Simulation summary

With AM05, we obtain for ZrVAs2 (space group P6_3mc) (constrained to the ZrTiAs2 lattice) a magnetization M of 0.34 μB per atom.
With HSEsol, we obtain for Pt7Ni2 (space group P-31m) (P = 5 GPa) a near-Fermi-level density of states (DOS, window half-width ≈ 0.2 eV) of 0.492 states/eV per atom and a maximum spin magnetic moment on a single atom of 1.433 μ_B.
With PBEsol, we obtain for Fe3As2 (space group P-3m1) a near-Fermi-level density of states (DOS, window half-width ≈ 0.2 eV) of 1.077 states/eV per atom, a spin polarization near E_F of -45.99 %, a shear modulus (VRH average) of 62.56 GPa, a Young's modulus E in the Hill approximation of 166.9 GPa, a stiffness matrix element C11 of 266.7 GPa and a stiffness matrix element C12 of 125.0 GPa.
Calculations on YLuGa2Te6 (space group Cm) with vdW-DF-cx yield an effective mass of electrons of 0.27 mₑ.